Relaxed structures from a DFT study of these cases:
- a Si vacancy with added 3 H near the interface of HfO2 on Si(001)
- a Si vacancy near the interface of HfO2 on Si(001)

They can include metastable forms and reference structures, such as a clean host or a free molecule. Learned potentials proposed many of the starting structures, and made any amorphous part.

A periodic cell (H7Hf39O90Si103, charge -1), relaxed in r2SCAN:
239
Lattice="10.8885 0 0 0 10.8885 0 -0.3885 -0.5417 31.6355" pbc="T T T"
O 1.337 9.336 0.151
O 1.193 4.131 0.266
Si 7.643 8.37 0.371
Si 0.167 10.465 0.391
Si 5.369 10.705 0.424
Si 2.41 3.059 0.527
Si 10.873 5.175 0.645
Si 7.455 3.167 0.724
Si 5.835 4.96 0.714
Si 2.402 8.207 0.676
Si 1.243 1.298 1.668
Si 9.333 9.46 1.681
Si 6.55 1.324 1.834
Si 9.311 4.011 1.919
Si 3.98 4.089 1.912
Si 6.704 6.781 1.886
Si 3.938 9.488 1.869
Si 1.151 6.732 1.956
Si 8.023 -0.037 3.1
Si 10.734 2.586 3.137
Si 2.558 0 3.167
Si 5.29 8.109 3.22
Si 10.635 8.135 3.188
Si 5.224 2.643 3.266
Si 2.594 5.425 3.26
Si 8.057 5.456 3.288
Si 9.363 1.283 4.532
Si 1.2 3.999 4.522
Si 1.162 9.504 4.508
Si 6.676 9.498 4.519
Si 3.887 1.301 4.615
Si 6.629 4.045 4.56
Si 3.919 6.787 4.614
Si 9.393 6.788 4.644
Si 5.301 -0.057 5.908
Si 10.706 -0.059 5.916
Si 2.539 2.679 5.942
Si 8.003 2.666 5.889
Si 5.274 5.395 5.943
Si 10.766 5.382 5.919
Si 2.523 8.151 5.909
Si 7.998 8.15 5.939
Si 9.365 4.029 7.243
Si 1.179 1.308 7.271
Si 6.649 1.309 7.286
Si 3.908 4.038 7.312
Si 1.21 6.757 7.302
Si 6.642 6.771 7.276
Si 3.917 9.485 7.256
Si 9.361 9.484 7.315
Si 2.56 -0.045 8.611
Si 10.711 2.677 8.606
Si 8.02 5.402 8.603
Si 5.261 8.115 8.618
Si 7.999 -0.047 8.679
Si 5.282 2.665 8.656
Si 2.561 5.406 8.687
Si 10.72 8.11 8.665
Si 3.885 1.305 10.004
Si 9.396 1.332 10
Si 1.148 4.025 10
Si 6.67 4.059 9.973
Si 9.355 6.731 10.017
Si 3.945 6.777 10.029
Si 1.228 9.483 9.992
Si 6.596 9.46 10.008
Si -0.108 -0.026 11.349
Si 2.491 2.655 11.348
Si 8.06 2.733 11.325
Si 5.217 -0.077 11.368
Si 5.315 5.393 11.357
Si 10.72 5.389 11.407
Si 2.579 8.143 11.382
Si 7.942 8.056 11.355
Si 6.696 1.302 12.536
Si 3.846 4.073 12.615
Si 9.391 9.43 12.569
Si 1.254 6.743 12.726
Si 1.22 1.296 12.822
Si 9.374 4.038 12.813
Si 6.625 6.703 12.818
Si 3.877 9.488 12.827
H 4.567 3.115 13.476
H 5.979 2.026 13.607
Si 8.038 -0.047 13.797
Si 10.71 8.111 13.954
Si 2.641 5.393 14.104
Si -0.108 2.706 14.185
Si 8.011 5.363 14.23
Si 5.227 8.068 14.151
Si 2.589 -0.003 14.274
H 5.612 3.51 14.897
Si 6.67 9.589 15.172
Si 9.233 1.29 15.281
Si 9.487 6.759 15.405
Si 1.124 9.407 15.402
Si 1.353 4.048 15.548
Si 4.003 1.307 15.601
Si 3.93 6.701 15.645
Si 6.672 4.107 15.752
Si 8.121 8.335 16.434
Si 10.34 10.59 16.547
Si 1.984 7.613 16.645
Si 0.354 5.844 16.708
Si 5.509 -0.016 16.767
Si 7.677 2.241 16.795
Si 2.98 2.905 16.923
Si 5.169 5.229 17.173
O 9.188 9.483 17.205
O 6.65 1.062 17.373
O 7.016 7.628 17.359
O 4.085 4.009 17.63
O 10.599 0.437 18.008
H 8.453 2.747 17.956
O 5.065 9.844 18.016
H 2.171 8.039 18.052
O -0.026 5.424 18.227
O 2.399 2.429 18.406
O 5.705 5.819 18.61
Hf 5.982 8.025 19.037
Hf 9.225 10.25 19.294
Hf 0.992 1.417 19.448
O 7.721 9.002 19.422
O 1.674 10.318 19.539
O 3.901 7.913 19.601
Hf 3.678 10.015 19.692
O 10.563 2.853 19.789
O 8.078 0.911 19.896
O 4.313 1.082 19.946
O 8.565 6.175 19.855
O 5.952 3.042 20.033
Hf 10.1 4.877 19.963
Hf 3.906 3.194 20.136
O 10.121 8.766 20.289
O 2.469 4.59 20.492
Hf 6.814 4.992 20.457
O 8.486 3.794 20.644
O 5.478 9.763 20.65
O 10.482 0.396 20.782
Hf 6.231 0.941 20.767
O 6.516 7.179 20.792
O 2.057 1.978 21.081
O 4.804 5.092 21.066
Hf 3.329 6.638 21.136
Hf 8.391 7.879 21.18
Hf 9.204 2.031 21.372
O 0.333 5.287 21.545
Hf 0.853 9.599 21.467
O 1.506 7.661 21.581
O 2.938 10.093 21.634
O 7.63 9.903 21.898
O 7.306 1.972 22.183
O 4.016 2.911 22.216
Hf 1.663 3.819 22.278
O 4.398 7.69 22.347
O 9.127 6.356 22.423
O 6.889 4.95 22.505
O -0.23 2.84 22.564
O 5.246 0.511 22.652
Hf 3.204 0.901 22.72
Hf 5.702 9.119 22.735
O 10.162 8.741 22.835
O 3.022 5.454 22.939
Hf 0.151 6.777 22.994
Hf 4.995 4.538 23.208
O 1.046 -0.252 23.278
O 7.415 7.979 23.274
O 9.207 0.792 23.408
O 2.037 2.266 23.688
Hf 8.617 9.773 23.72
Hf 7.824 6.023 24.017
Hf 0.204 1.493 24.084
Hf 6.782 1.503 24.086
O 0.855 5.056 24.064
O 1.626 7.746 24.347
O 5.958 3.252 24.402
O 6.666 10.373 24.432
O 3.299 -0.232 24.485
O 5.714 6.003 24.515
O 9.928 6.671 24.843
O 4.965 8.602 24.756
Hf 2.609 6.011 24.945
O 3.65 4.256 25.089
O 8.54 4.429 25.216
Hf 1.657 9.601 25.248
O 0.243 2.873 25.541
O 5.134 1.346 25.604
O 8.854 9.627 25.713
O 0.725 0.417 25.8
O 7.988 1.526 25.773
Hf 10.511 4.818 25.765
O 7.645 7.043 25.858
Hf 4.784 10.286 25.883
Hf 5.668 7.267 26.092
Hf 4.384 3.01 26.392
O 1.406 5.67 26.549
O 3.655 6.844 26.493
Hf 9.404 7.783 26.571
O 0.343 8.726 26.729
Hf 7.798 3.297 26.849
O 3.053 9.501 26.78
O 5.94 4.198 26.894
O 6.23 9.212 27.053
Hf 8.005 -0.122 27.312
O 2.509 2.704 27.338
Hf 0.479 1.838 27.357
O 9.774 3.392 27.362
O 9.894 6.005 27.516
O 4.496 0.333 27.942
O 9.819 0.507 27.866
O 7.1 1.714 28.03
Hf 2.33 6.675 28.117
O 6.108 6.742 28.113
O 8.894 8.907 28.221
O 1.436 0.231 28.552
O 7.826 4.338 28.745
O 3.674 5.298 28.682
Hf -0.069 9.73 28.678
O 4.732 2.962 28.765
Hf 3.123 9.938 28.793
Hf 5.857 4.899 28.877
Hf 10.092 4.635 29.019
O 1.642 8.469 28.995
O 0.533 2.984 29.092
O 6.937 -0.433 29.195
Hf 2.51 3.625 29.15
O 1.201 5.375 29.188
Hf 6.367 8.489 29.173
Hf 5.632 1.176 29.279
O 4.385 8.46 29.251
O 7.491 7.351 30.479
O 10.215 10.235 30.514
O 4.437 -0.022 30.656
O 2.781 2.422 30.729
O 5.364 4.862 30.797
H 7.28 2.29 30.881
O 9.771 5.114 30.918
H 2.666 6.988 31.156
O 6.095 9.012 31.575

A periodic cell (H7Hf39O90Si103, charge -1), relaxed in r2SCAN:
239
Lattice="10.8885 0 0 0 10.8885 0 -0.3885 -0.5417 31.6355" pbc="T T T"
O 1.347 9.349 0.149
O 1.201 4.142 0.265
Si 7.65 8.378 0.373
Si 0.172 10.474 0.391
Si 5.376 10.711 0.426
Si 2.415 3.067 0.53
Si 10.879 5.184 0.645
Si 7.462 3.176 0.722
Si 5.841 4.969 0.713
Si 2.409 8.217 0.675
Si 1.247 1.308 1.668
Si 9.34 9.471 1.682
Si 6.557 1.334 1.832
Si 9.317 4.021 1.919
Si 3.987 4.1 1.913
Si 6.709 6.79 1.887
Si 3.943 9.497 1.871
Si 1.156 6.743 1.954
Si 8.031 -0.024 3.1
Si 10.741 2.598 3.138
Si 2.564 0.011 3.167
Si 5.296 8.12 3.221
Si 10.644 8.147 3.187
Si 5.234 2.655 3.265
Si 2.601 5.439 3.259
Si 8.064 5.466 3.288
Si 9.37 1.296 4.534
Si 1.208 4.013 4.52
Si 1.169 9.517 4.51
Si 6.683 9.512 4.518
Si 3.895 1.314 4.61
Si 6.637 4.057 4.562
Si 3.925 6.8 4.615
Si 9.4 6.801 4.642
Si 5.308 -0.042 5.906
Si 10.714 -0.045 5.917
Si 2.55 2.693 5.936
Si 8.014 2.681 5.893
Si 5.281 5.409 5.943
Si 10.774 5.397 5.917
Si 2.53 8.164 5.912
Si 8.005 8.164 5.934
Si 9.376 4.048 7.246
Si 1.191 1.326 7.265
Si 6.656 1.324 7.285
Si 3.914 4.052 7.313
Si 1.216 6.77 7.303
Si 6.649 6.788 7.273
Si 3.924 9.503 7.257
Si 9.366 9.497 7.313
Si 2.567 -0.025 8.611
Si 10.735 2.699 8.604
Si 8.027 5.423 8.601
Si 5.269 8.134 8.616
Si 8.004 -0.034 8.676
Si 5.292 2.683 8.655
Si 2.566 5.417 8.689
Si 10.724 8.123 8.665
Si 3.894 1.324 10.005
Si 9.415 1.347 9.977
Si 1.162 4.041 10.019
Si 6.68 4.077 9.97
Si 9.358 6.749 10.023
Si 3.955 6.791 10.02
Si 1.232 9.499 9.986
Si 6.605 9.473 10.012
Si -0.108 -0.011 11.34
Si 8.095 2.753 11.298
Si 5.228 -0.054 11.367
Si 2.522 2.678 11.369
Si 5.329 5.421 11.354
Si 10.713 5.402 11.416
Si 7.944 8.072 11.367
Si 2.58 8.152 11.368
Si 6.717 1.341 12.505
Si 3.865 4.12 12.633
Si 9.38 9.468 12.576
Si 1.24 6.775 12.72
Si 1.21 1.323 12.807
Si 9.359 4.062 12.831
Si 6.648 6.698 12.835
Si 3.894 9.48 12.809
H 6.087 2.218 13.517
H 4.679 3.314 13.559
Si 8.039 0.009 13.807
Si 10.685 8.127 13.954
Si 2.644 5.45 14.096
Si 5.23 8.064 14.149
Si 2.526 -0.06 14.222
Si -0.111 2.722 14.187
Si 7.943 5.3 14.287
H 4.827 1.861 14.77
Si 6.686 9.589 15.147
Si 9.218 1.345 15.311
Si 9.463 6.741 15.389
Si 1.092 9.401 15.419
Si 1.347 4.1 15.525
Si 6.475 3.978 15.589
Si 3.892 1.189 15.708
Si 3.95 6.703 15.666
Si 8.124 8.33 16.422
Si 10.311 -0.277 16.545
Si 0.342 5.874 16.708
Si 1.996 7.621 16.651
Si 5.56 -0.062 16.794
Si 7.622 2.327 16.778
Si 2.96 2.996 16.934
Si 5.233 5.189 17.14
O 9.171 9.491 17.2
O 6.629 1.078 17.343
O 7.002 7.648 17.342
O 4.071 4.027 17.682
O 10.594 0.426 18.016
H 8.377 2.73 17.994
O 5.054 9.823 18.016
H 2.158 8.07 18.054
O -0.015 5.43 18.226
O 2.35 2.378 18.334
O 5.737 5.795 18.605
Hf 5.981 7.986 19.03
Hf 9.214 10.237 19.294
O 7.713 8.984 19.423
Hf 0.984 1.4 19.452
O 1.676 10.304 19.544
O 3.903 7.893 19.599
Hf 3.679 9.993 19.713
O 10.566 2.845 19.791
O 8.07 0.896 19.9
O 4.311 1.071 19.916
O 8.57 6.17 19.858
O 5.955 3.024 20.045
Hf 10.102 4.869 19.953
Hf 3.915 3.186 20.145
O 10.116 8.758 20.291
Hf 6.817 4.981 20.444
O 2.467 4.574 20.484
O 8.488 3.786 20.641
O 5.476 9.754 20.659
O 10.478 0.386 20.782
Hf 6.226 0.934 20.769
O 6.516 7.161 20.793
O 2.068 1.973 21.07
O 4.802 5.076 21.059
Hf 3.329 6.624 21.135
Hf 8.388 7.866 21.18
Hf 9.2 2.025 21.369
O 0.331 5.28 21.54
Hf 0.848 9.588 21.47
O 1.506 7.653 21.58
O 2.938 10.084 21.643
O 7.629 9.891 21.9
O 7.305 1.963 22.184
O 4.023 2.898 22.219
Hf 1.658 3.811 22.272
O 4.398 7.678 22.344
O 9.127 6.348 22.427
O 6.888 4.943 22.502
O -0.233 2.83 22.562
O 5.243 0.503 22.653
Hf 3.201 0.892 22.729
Hf 5.702 9.11 22.739
O 10.163 8.733 22.837
O 3.021 5.441 22.934
Hf 0.15 6.767 22.994
Hf 5 4.529 23.207
O 1.046 -0.257 23.277
O 7.413 7.969 23.276
O 9.205 0.783 23.411
O 2.033 2.261 23.683
Hf 8.617 9.764 23.72
Hf 7.822 6.013 24.016
Hf 0.2 1.485 24.085
Hf 6.784 1.496 24.087
O 0.855 5.049 24.061
O 1.628 7.738 24.346
O 5.963 3.247 24.403
O 6.665 10.366 24.433
O 3.298 -0.236 24.489
O 5.711 5.996 24.515
O 9.93 6.665 24.844
O 4.962 8.596 24.756
Hf 2.611 6.002 24.943
O 3.65 4.246 25.088
O 8.542 4.421 25.215
Hf 1.657 9.592 25.251
O 0.244 2.867 25.54
O 5.134 1.34 25.603
O 8.854 9.62 25.713
O 0.725 0.41 25.8
O 7.989 1.519 25.773
Hf 10.512 4.812 25.764
O 7.645 7.034 25.858
Hf 4.785 10.28 25.885
Hf 5.668 7.26 26.092
Hf 4.385 3.004 26.394
O 1.407 5.662 26.546
O 3.655 6.836 26.491
Hf 9.403 7.776 26.571
O 0.344 8.718 26.73
Hf 7.799 3.293 26.848
O 3.055 9.493 26.782
O 5.94 4.194 26.893
O 6.231 9.207 27.053
Hf 8.006 -0.126 27.312
O 2.51 2.699 27.339
Hf 0.48 1.833 27.357
O 9.774 3.386 27.361
O 9.895 5.998 27.515
O 4.496 0.329 27.942
O 9.82 0.502 27.866
O 7.101 1.711 28.029
Hf 2.328 6.67 28.113
O 6.109 6.74 28.114
O 8.895 8.902 28.221
O 1.437 0.225 28.551
O 7.827 4.335 28.744
O 3.674 5.295 28.681
Hf -0.068 9.725 28.679
O 4.733 2.959 28.766
Hf 3.124 9.933 28.794
Hf 5.857 4.896 28.877
Hf 10.092 4.63 29.019
O 1.644 8.463 28.994
O 0.534 2.979 29.093
O 6.939 -0.435 29.194
Hf 2.51 3.623 29.15
O 1.201 5.37 29.185
Hf 6.371 8.486 29.174
Hf 5.633 1.173 29.279
O 4.389 8.461 29.256
O 7.498 7.356 30.482
O 10.217 10.238 30.513
O 4.441 -0.019 30.657
O 2.785 2.424 30.731
O 5.369 4.869 30.796
H 7.288 2.3 30.878
O 9.774 5.118 30.916
H 2.673 6.999 31.154
O 6.102 9.018 31.577

A periodic cell (H7Hf39O90Si103, charge -1), relaxed in r2SCAN:
239
Lattice="10.8885 0 0 0 10.8885 0 -0.3885 -0.5417 31.6355" pbc="T T T"
O 1.335 9.335 0.144
O 1.199 4.132 0.252
Si 7.643 8.363 0.368
Si 0.167 10.467 0.393
Si 5.363 10.693 0.417
Si 2.413 3.058 0.526
Si 10.879 5.174 0.643
Si 7.453 3.165 0.716
Si 5.834 4.96 0.713
Si 2.399 8.206 0.673
Si 1.245 1.299 1.666
Si 9.331 9.46 1.677
Si 6.548 1.318 1.82
Si 9.312 4.008 1.911
Si 3.98 4.09 1.91
Si 6.704 6.779 1.885
Si 3.935 9.483 1.868
Si 1.151 6.731 1.956
Si 8.022 -0.038 3.096
Si 10.734 2.586 3.134
Si 2.559 0 3.164
Si 5.291 8.108 3.219
Si 10.635 8.135 3.184
Si 5.227 2.64 3.257
Si 2.596 5.426 3.26
Si 8.06 5.453 3.282
Si 9.363 1.284 4.529
Si 1.201 3.999 4.519
Si 1.162 9.506 4.505
Si 6.676 9.499 4.518
Si 3.89 1.301 4.608
Si 6.632 4.042 4.552
Si 3.92 6.787 4.613
Si 9.393 6.788 4.64
Si 5.302 -0.054 5.907
Si 10.709 -0.056 5.914
Si 2.543 2.678 5.935
Si 8.004 2.668 5.888
Si 5.278 5.394 5.937
Si 10.766 5.383 5.916
Si 7.998 8.149 5.936
Si 2.525 8.154 5.907
Si 9.366 4.032 7.241
Si 1.185 1.313 7.268
Si 6.648 1.314 7.285
Si 3.911 4.038 7.306
Si 1.209 6.76 7.296
Si 6.643 6.769 7.275
Si 3.918 9.488 7.256
Si 9.357 9.489 7.311
Si 2.57 -0.035 8.614
Si 10.711 2.676 8.601
Si 8.016 5.398 8.606
Si 5.27 8.125 8.615
Si 7.998 -0.043 8.676
Si 5.282 2.672 8.658
Si 2.563 5.407 8.677
Si 10.719 8.114 8.659
Si 3.909 1.296 10.015
Si 9.381 1.348 9.995
Si 1.151 4.027 9.991
Si 6.687 4.04 9.984
Si 9.353 6.735 10.012
Si 3.951 6.777 10.013
Si 1.227 9.489 9.981
Si 6.586 9.482 10.014
Si -0.129 -0.025 11.327
Si 2.501 2.659 11.336
Si 5.319 5.394 11.344
Si 7.943 8.076 11.342
Si 5.303 0.005 11.411
Si 8.001 2.659 11.363
Si 10.715 5.386 11.396
Si 2.587 8.15 11.359
Si 3.833 4.098 12.608
Si 9.34 9.487 12.579
Si 6.49 1.543 12.735
Si 1.236 6.774 12.703
Si 1.192 1.314 12.789
Si 9.352 4.024 12.775
Si 6.623 6.718 12.801
Si 3.912 9.501 12.771
H 4.61 3.176 13.455
Si 7.941 0.07 13.719
Si 10.68 8.142 13.928
Si 2.629 5.434 14.082
Si 5.227 8.087 14.136
Si 2.527 -0.064 14.19
Si -0.132 2.713 14.171
Si 8.017 5.371 14.197
H 4.897 1.718 14.679
H 5.602 3.594 14.868
Si 6.704 9.6 15.13
Si 9.208 1.286 15.256
Si 9.485 6.766 15.389
Si 1.099 9.4 15.405
Si 1.331 4.084 15.513
Si 3.931 6.724 15.632
Si 3.9 1.177 15.671
Si 6.679 4.135 15.733
Si 8.119 8.337 16.419
Si 10.318 10.603 16.533
Si 1.987 7.621 16.645
Si 0.347 5.862 16.704
Si 5.551 -0.075 16.774
Si 7.67 2.257 16.765
Si 2.956 2.979 16.901
Si 5.182 5.256 17.157
O 9.179 9.486 17.203
O 6.61 1.09 17.327
O 7.009 7.639 17.348
O 4.085 4.026 17.593
H 8.415 2.756 17.95
O 10.6 0.432 18.002
H 2.171 8.063 18.048
O 5.064 9.826 18.018
O -0.024 5.425 18.221
O 2.379 2.377 18.322
O 5.705 5.818 18.612
Hf 5.988 8.005 19.039
Hf 9.235 10.237 19.289
Hf 0.998 1.409 19.439
O 7.726 8.99 19.423
O 1.684 10.311 19.538
O 3.908 7.9 19.603
Hf 3.684 9.998 19.711
O 10.577 2.85 19.784
O 8.083 0.899 19.885
O 4.333 1.069 19.925
O 8.571 6.167 19.855
O 5.969 3.033 20.04
Hf 10.11 4.872 19.958
Hf 3.934 3.178 20.173
O 10.127 8.758 20.292
O 2.485 4.574 20.481
Hf 6.827 4.981 20.463
O 8.5 3.786 20.646
O 5.487 9.747 20.654
O 10.491 0.39 20.773
Hf 6.245 0.914 20.772
O 6.524 7.164 20.794
O 2.081 1.976 21.063
O 4.815 5.076 21.075
Hf 3.338 6.628 21.14
Hf 8.396 7.872 21.181
Hf 9.212 2.021 21.368
O 0.346 5.287 21.537
Hf 0.858 9.594 21.469
O 1.518 7.658 21.581
O 2.948 10.083 21.638
O 7.634 9.903 21.898
O 7.316 1.956 22.183
O 4.038 2.894 22.227
Hf 1.666 3.816 22.272
O 4.408 7.679 22.35
O 9.14 6.354 22.422
O 6.904 4.941 22.509
O -0.223 2.835 22.556
O 5.25 0.495 22.653
Hf 3.206 0.886 22.735
Hf 5.71 9.112 22.748
O 10.178 8.742 22.84
O 3.028 5.441 22.937
Hf 0.163 6.774 22.995
Hf 5.01 4.536 23.22
O 1.065 -0.243 23.267
O 7.428 7.975 23.271
O 9.223 0.784 23.403
O 2.042 2.269 23.679
Hf 8.627 9.769 23.723
Hf 7.84 6.019 24.021
Hf 0.211 1.491 24.085
Hf 6.79 1.497 24.09
O 0.862 5.053 24.061
O 1.639 7.742 24.346
O 5.972 3.248 24.405
O 6.678 10.367 24.434
O 3.307 -0.235 24.491
O 5.73 6.001 24.515
O 9.939 6.669 24.843
O 4.973 8.6 24.758
Hf 2.619 6.006 24.949
O 3.666 4.254 25.092
O 8.553 4.426 25.217
Hf 1.664 9.592 25.26
O 0.257 2.872 25.54
O 5.141 1.341 25.605
O 8.864 9.624 25.713
O 0.731 0.413 25.795
O 7.999 1.521 25.77
Hf 10.523 4.816 25.768
O 7.658 7.043 25.855
Hf 4.789 10.282 25.895
Hf 5.681 7.264 26.097
Hf 4.396 3.006 26.4
O 3.667 6.843 26.489
O 1.419 5.672 26.551
Hf 9.416 7.78 26.575
O 0.353 8.723 26.727
O 3.058 9.501 26.785
Hf 7.811 3.292 26.852
O 5.954 4.194 26.895
O 6.236 9.206 27.055
Hf 8.016 -0.13 27.317
O 2.521 2.7 27.339
Hf 0.49 1.835 27.358
O 9.787 3.39 27.36
O 9.903 6.002 27.515
O 4.506 0.326 27.946
O 9.827 0.507 27.865
O 7.107 1.705 28.027
Hf 2.354 6.679 28.124
O 6.124 6.737 28.112
O 8.907 8.907 28.22
O 1.444 0.23 28.549
O 7.839 4.329 28.744
O 3.691 5.291 28.674
Hf -0.061 9.73 28.687
O 4.746 2.955 28.763
Hf 3.131 9.939 28.811
Hf 5.872 4.894 28.881
Hf 10.108 4.634 29.021
O 1.645 8.471 28.997
O 0.546 2.983 29.09
O 6.942 -0.442 29.197
Hf 2.522 3.624 29.152
O 1.217 5.375 29.184
O 4.372 8.429 29.227
Hf 6.36 8.481 29.181
Hf 5.645 1.17 29.285
O 7.492 7.343 30.474
O 10.219 10.243 30.513
O 4.425 -0.05 30.637
O 2.791 2.417 30.727
O 5.368 4.863 30.793
H 7.271 2.293 30.867
O 9.78 5.118 30.913
H 2.662 6.989 31.15
O 6.086 8.998 31.557

A periodic cell (H7Hf39O90Si103, net moment 1 μB), relaxed in r2SCAN:
239
Lattice="10.8885 0 0 0 10.8885 0 -0.3885 -0.5417 31.6355" pbc="T T T"
O 1.324 9.345 0.15
O 1.187 4.14 0.262
Si 7.636 8.373 0.373
Si 0.156 10.477 0.394
Si 5.355 10.701 0.417
Si 2.403 3.066 0.527
Si 10.868 5.183 0.643
Si 7.443 3.175 0.718
Si 5.825 4.969 0.714
Si 2.389 8.214 0.671
Si 1.233 1.309 1.665
Si 9.322 9.472 1.679
Si 6.534 1.33 1.821
Si 9.3 4.019 1.911
Si 3.969 4.101 1.91
Si 6.692 6.788 1.885
Si 3.923 9.493 1.866
Si 1.14 6.741 1.954
Si 8.009 -0.025 3.092
Si 10.723 2.597 3.131
Si 2.547 0.01 3.16
Si 5.278 8.118 3.215
Si 10.624 8.146 3.181
Si 5.214 2.651 3.257
Si 2.584 5.437 3.256
Si 8.048 5.464 3.281
Si 9.349 1.296 4.523
Si 1.188 4.011 4.513
Si 6.619 4.054 4.549
Si 1.149 9.516 4.5
Si 6.662 9.512 4.51
Si 3.873 1.313 4.604
Si 3.907 6.799 4.607
Si 9.381 6.801 4.635
Si 5.287 -0.042 5.896
Si 10.692 -0.046 5.905
Si 2.525 2.69 5.931
Si 7.993 2.682 5.881
Si 5.264 5.406 5.93
Si 10.755 5.396 5.908
Si 2.51 8.163 5.899
Si 7.986 8.165 5.926
Si 9.356 4.047 7.233
Si 3.903 9.502 7.242
Si 1.162 1.322 7.26
Si 6.635 1.325 7.272
Si 3.895 4.05 7.295
Si 1.196 6.772 7.289
Si 6.632 6.785 7.261
Si 9.345 9.5 7.304
Si 2.541 -0.033 8.596
Si 5.27 2.682 8.64
Si 10.697 2.693 8.599
Si 8.015 5.425 8.589
Si 5.251 8.137 8.596
Si 7.981 -0.028 8.665
Si 2.549 5.417 8.667
Si 10.705 8.125 8.651
Si 6.658 4.084 9.947
Si 3.869 1.317 9.979
Si 9.366 1.354 9.989
Si 1.14 4.041 9.987
Si 3.93 6.8 9.994
Si 9.344 6.754 10.011
Si 1.204 9.5 9.979
Si 6.585 9.479 9.994
Si 10.747 -0.007 11.332
Si 2.489 2.668 11.33
Si 8.025 2.76 11.321
Si 5.31 5.434 11.317
Si 7.932 8.088 11.35
Si 5.202 -0.05 11.352
Si 10.712 5.402 11.392
Si 2.561 8.148 11.352
Si 6.638 1.355 12.519
Si 3.887 4.07 12.568
Si 9.356 9.477 12.581
Si 1.259 6.742 12.71
Si 1.19 1.319 12.79
Si 9.364 4.055 12.796
Si 6.62 6.722 12.801
Si 3.877 9.476 12.786
H 4.777 3.115 13.281
Si 7.978 0.031 13.809
Si 10.701 8.125 13.94
Si 2.677 5.382 14.089
Si 5.22 8.078 14.136
Si 2.514 -0.066 14.196
Si -0.127 2.718 14.171
Si 8.019 5.39 14.211
H 4.865 1.744 14.68
H 5.678 3.552 14.84
Si 6.681 9.578 15.16
Si 9.228 1.311 15.296
Si 9.49 6.771 15.404
Si 1.1 9.395 15.419
Si 1.333 4.077 15.514
Si 3.935 6.714 15.634
Si 3.902 1.168 15.664
Si 6.697 4.14 15.746
Si 8.117 8.329 16.443
Si 1.993 7.61 16.65
Si 10.322 10.595 16.554
Si 0.351 5.854 16.713
Si 5.549 -0.072 16.793
Si 7.679 2.269 16.802
Si 2.948 2.968 16.898
Si 5.173 5.25 17.159
O 9.174 9.485 17.204
O 6.609 1.097 17.323
O 6.999 7.627 17.352
O 4.073 4.024 17.559
O 10.601 0.423 18.013
H 8.417 2.754 17.993
O 5.056 9.828 18.02
H 2.194 8.044 18.052
O -0.017 5.406 18.221
O 2.372 2.342 18.298
O 5.697 5.805 18.608
Hf 5.985 7.996 19.06
Hf 9.237 10.233 19.308
O 7.728 8.983 19.422
Hf 1.006 1.404 19.46
O 1.683 10.301 19.544
O 3.907 7.891 19.605
Hf 3.682 9.992 19.73
O 10.581 2.842 19.787
O 8.087 0.896 19.887
O 4.346 1.057 19.933
O 8.576 6.155 19.854
O 5.982 3.027 20.04
Hf 10.114 4.863 19.971
Hf 3.954 3.167 20.221
O 10.129 8.748 20.3
O 2.494 4.56 20.49
Hf 6.836 4.966 20.479
O 8.511 3.779 20.666
O 5.492 9.724 20.656
O 10.494 0.383 20.782
Hf 6.255 0.885 20.789
O 6.53 7.146 20.795
O 2.095 1.97 21.072
O 4.823 5.062 21.089
Hf 3.339 6.616 21.152
Hf 8.4 7.864 21.189
Hf 9.215 2.011 21.386
O 0.353 5.283 21.542
Hf 0.86 9.585 21.483
O 1.524 7.651 21.588
O 2.951 10.073 21.649
O 7.636 9.906 21.896
O 7.314 1.944 22.191
O 4.058 2.876 22.252
Hf 1.665 3.813 22.286
O 9.144 6.349 22.423
O 4.414 7.669 22.353
O 6.912 4.934 22.519
O -0.218 2.83 22.562
O 5.249 0.472 22.661
Hf 3.205 0.871 22.758
O 10.182 8.739 22.845
Hf 5.71 9.104 22.764
O 3.032 5.433 22.945
Hf 0.165 6.77 23.005
Hf 5.019 4.532 23.241
O 1.072 -0.243 23.272
O 7.434 7.974 23.268
O 9.23 0.781 23.403
O 2.044 2.266 23.687
Hf 8.629 9.768 23.729
Hf 7.847 6.018 24.03
Hf 0.214 1.487 24.096
Hf 6.789 1.493 24.102
O 0.864 5.048 24.066
O 5.991 3.251 24.423
O 1.639 7.738 24.352
O 6.687 10.361 24.443
O 3.304 -0.243 24.505
O 5.736 6.003 24.521
O 9.94 6.667 24.846
O 4.975 8.599 24.764
Hf 2.621 6.002 24.958
O 3.673 4.251 25.1
O 8.555 4.426 25.221
Hf 1.662 9.584 25.276
O 0.259 2.869 25.548
O 5.135 1.339 25.601
O 8.876 9.624 25.717
O 0.73 0.408 25.803
O 8.005 1.52 25.771
Hf 10.524 4.812 25.775
O 7.659 7.048 25.857
Hf 4.788 10.28 25.905
Hf 5.682 7.263 26.105
Hf 4.395 3.001 26.413
O 3.668 6.842 26.494
O 1.419 5.669 26.556
Hf 9.417 7.778 26.582
O 0.358 8.715 26.74
O 3.059 9.495 26.795
Hf 7.808 3.294 26.852
O 5.95 4.197 26.902
O 6.238 9.205 27.059
Hf 8.018 -0.129 27.319
O 2.519 2.701 27.346
Hf 0.488 1.834 27.367
O 9.784 3.389 27.364
O 9.902 5.999 27.518
O 4.503 0.329 27.947
O 9.827 0.506 27.871
O 7.101 1.705 28.022
Hf 2.349 6.682 28.129
O 6.126 6.738 28.117
O 8.906 8.907 28.224
O 1.442 0.23 28.557
O 7.836 4.329 28.748
O 3.687 5.296 28.679
Hf -0.062 9.73 28.695
O 4.743 2.958 28.769
Hf 3.129 9.941 28.819
Hf 5.87 4.897 28.884
Hf 10.102 4.634 29.025
O 1.646 8.474 29.011
O 0.542 2.985 29.096
O 6.941 -0.438 29.2
Hf 2.518 3.629 29.156
O 1.213 5.379 29.19
O 4.377 8.436 29.237
Hf 6.362 8.485 29.182
Hf 5.644 1.172 29.284
O 7.489 7.35 30.483
O 10.207 10.252 30.517
O 4.419 -0.041 30.64
O 2.784 2.425 30.734
O 5.359 4.871 30.797
H 7.266 2.301 30.872
O 9.769 5.127 30.915
H 2.655 6.995 31.152
O 6.082 9.009 31.569
